Calculated properties

Crystal; Symmetry; Method; Remark; top zone-centre optical mode [cm^-1]
InSc2N3; I4/mmm, tetragonal; PET-OMAD-S (machine-learned potential); without LO-TO splitting; 572
L10 ZnPt; P4/mmm, tetragonal; optB88-vdW; without LO-TO splitting; 192